Computed values

PBEsol on HSE06 geometries run on h-boron nitride, B_N-Al_B complex, at the measured lattice, charge +3, spin 1/2, about Cs symmetry, nucleus: N with 3 B at 1.52 Å and 1 Al at 1.98 Å, 4.0 Å from the atom with the most spin finished: isotropic ¹⁴N hyperfine coupling a = 11.3 MHz, axial ¹⁴N hyperfine coupling b (A∥ = a + 2b) = 1.11 MHz, quadrupole coupling eQVzz/h of ¹⁴N = 0.54 MHz, net spin on the atom (in its Voronoi cell) = 0.021 electrons
DD-PBE0 on HSE06 geometries run on 2H-aluminium nitride, V_N-Li_Al complex, charge +2, spin 1/2, about Cs symmetry, nucleus: N with 3 Al at 1.88 to 1.90 Å and 1 Li at 2.20 Å, with the most spin finished: isotropic ¹⁴N hyperfine coupling a = 18.4 MHz, axial ¹⁴N hyperfine coupling b (A∥ = a + 2b) = 33.2 MHz, quadrupole coupling eQVzz/h of ¹⁴N = 5.36 MHz, net spin on the atom (in its Voronoi cell) = 0.704 electrons
PBEsol on HSE06 geometries run on wurtzite gallium mononitride (space group P63mc, #186), V_N-Be_Ga complex, charge +1, spin 1/2, about C3v symmetry, nucleus: N with 1 Be at 1.71 Å and 3 Ga at 1.94 to 1.97 Å, 3.3 Å from the atom with the most spin, mean of 3 alike (remark: this charge is never the stable one) finished: isotropic ¹⁴N hyperfine coupling a = 1.72 MHz, axial ¹⁴N hyperfine coupling b (A∥ = a + 2b) = 0.31 MHz, quadrupole coupling eQVzz/h of ¹⁴N = -0.86 MHz, net spin on the atom (in its Voronoi cell) = 0.007 electrons